First-principles data

We ran DFT (r2SCAN) on a vacant C site (Va_{C}) in 4H-SiC (k configuration on the C sublattice, M(q = 0) = 0 μ_B, M(q = -1) = 1 μ_B) (remark: a lower electronic state was found; one charge is never the lowest (negative U); such energies were too low in their lab check) and found that its vertical optical transition energy for electron ionization at q = -1 is 1.05 eV and its vertical emission energy for radiative capture of a hole by the defect in charge state -1 is 1.56 eV.

We ran DD-r²SCAN on Ni at a substitutional site (Ni_{Si}) in Si (N↑ − N↓ equivalent to 1 μB at q = -1 and 2 μB at q = -2) (remark: the spin is unsure; such values missed their lab check) and found that its vertical optical transition energy for electron ionization at q = -2 is 0.25 eV, its vertical emission energy for radiative capture of a hole by the defect in charge state -2 is 0.89 eV and its vertical absorption energy for exciting a valence band electron to the defect at charge -1 is 1.13 eV.